Computed values

When iron on the aluminum site (FeAl) in aluminum nitride AlN (charge +1, spin 2, about C3v symmetry, nucleus: N with 1 Fe at 1.89 Å and 3 Al at 1.95 Å, 1.89 Å from the atom with the most spin) is calculated with r2SCAN on HSE06 geometries (remark: in a test radical the isotropic part was over 25% off the all-electron value), the ¹⁴N isotropic hyperfine coupling constant is 0.37 MHz and the nitrogen-14 anisotropic hyperfine parameter (A∥ − a)/2 is -2.55 MHz.